DFT results

Crystal & Symmetry & Functional & Result \\
\hline
CaNi2O4 & P-1 & r²SCAN+U & elastic tensor component C45 -1.5 GPa; elastic tensor component C46 -4.3 GPa; elastic tensor component C56 -9.7 GPa \\
TaW4Mo & P-3m1 & r²SCAN & elastic tensor component C11 472 GPa; elastic tensor component C12 196 GPa; elastic tensor component C13 210 GPa; elastic tensor component C33 465 GPa; elastic tensor component C44 151 GPa; elastic tensor component C14 20.4 GPa \\
Ba5Au4Zn & P4/mmm & r²SCAN & elastic tensor component C11 55.9 GPa; elastic tensor component C12 22.1 GPa; elastic tensor component C13 22.2 GPa; elastic tensor component C33 53.7 GPa; elastic tensor component C44 13.3 GPa; elastic tensor component C66 14.6 GPa \\
Co3Pt & Pmmn & r²SCAN & elastic tensor component C44 70.6 GPa; elastic tensor component C55 88.8 GPa; elastic tensor component C66 98.6 GPa \\
LiLa5Si4ON10 & P1 & r²SCAN & elastic tensor component C44 85.5 GPa; elastic tensor component C55 75.3 GPa; elastic tensor component C66 84.4 GPa; elastic tensor component C14 -11.2 GPa; elastic tensor component C15 3.1 GPa; elastic tensor component C16 -3.8 GPa \\
Ba3Pt2 & R-3m & r²SCAN+rVV10 & elastic tensor component C11 39.4 GPa; elastic tensor component C12 14.1 GPa; elastic tensor component C13 12.0 GPa; elastic tensor component C33 26.7 GPa; elastic tensor component C44 2.4 GPa; elastic tensor component C14 -2.2 GPa \\
Ca3ZnGe3 & C2/m & r²SCAN & elastic tensor component C46 2.8 GPa \\
ZnH2Se2O8 & P2_1/c & r²SCAN & elastic tensor component C44 18.0 GPa; elastic tensor component C55 16.5 GPa; elastic tensor component C66 27.2 GPa; elastic tensor component C15 -0.6 GPa; elastic tensor component C25 2.6 GPa; elastic tensor component C35 -2.5 GPa \\
Y2GaSnGe & Pmmn & r²SCAN & elastic tensor component C44 17.6 GPa; elastic tensor component C55 36.2 GPa; elastic tensor component C66 67.6 GPa \\
TlLaSe2 & R-3m & r²SCAN+rVV10 & elastic tensor component C11 73.0 GPa; elastic tensor component C12 23.8 GPa; elastic tensor component C13 29.6 GPa; elastic tensor component C33 58.5 GPa; elastic tensor component C44 26.2 GPa; elastic tensor component C14 11.0 GPa \\
BaNiPtAl5 & Imm2 & r²SCAN & elastic tensor component C11 161 GPa; elastic tensor component C12 55.3 GPa; elastic tensor component C13 24.9 GPa; elastic tensor component C22 175 GPa; elastic tensor component C23 47.0 GPa; elastic tensor component C33 109 GPa \\
NbAu2Zn & P4/mmm & r²SCAN & elastic tensor component C11 208 GPa; elastic tensor component C12 132 GPa; elastic tensor component C13 144 GPa; elastic tensor component C33 190 GPa; elastic tensor component C44 78.2 GPa; elastic tensor component C66 49.3 GPa \\